Q: What does MS1 give for the neutral v$_\text{Li}$ defect in In$_{2}$CuLiS$_{4}$ (space group I-4, #82) (40-atom cell, from the pure elements) (remark: doubtful: it includes the strain energy of another functional's geometry)?
A: The formation energy is 3.07 eV.

Task: estimate the r2SCAN result for the Ge$_\text{Si}$ defect (site 2 of 3) in Ni$_{2}$NbTiSi$_{4}$ (space group P4mm, #99) (1 in 16).
Answer: density of states within about 0.4 eV of the Fermi level 0.630 states/eV per atom

Q: What does r2SCAN+D3(BJ)-ATM+SOC give for VTi$_{3}$Hf$_{3}$N$_{7}$ (space group R3m, #160)?
A: The density of states within about 0.4 eV of the Fermi level is 0.430 states/eV per atom.

Q: What does TASK give for the neutral v$_\text{F}$ defect (site 1 of 3) in InMgF$_{5}$ (space group C2/c, #15) (28-atom cell)?
A: The net spin moment of the cell is 0.999 μB.